Simulation summary

r²SCAN gives an O atom (neighbours Ga at 1.87 Å (which has 4 O), Zn at 1.97 Å (4 O), In at 2.07 Å (4 O); 3.95 Å from the defect) at an O vacancy holding two H (charge +1; as H2; the missing O was bonded to 1 In, 1 Ga and 1 Zn; nearest metals In at 2.1 Å, Zn at 2.4 Å, Zn at 2.9 Å, Ga at 3.0 Å and Ga at 3.2 Å) in amorphous InGaZnO4 cooled from the melt at 3 K/ps (remark: a learned potential made the glass; it may ionize in a larger cell; this form is never the stable one in HSE06) a site-projected s spin magnetisation (PAW sphere) of 0.006 electrons and a p spin population ρ_p inside the atom's PAW sphere of 0.058 electrons.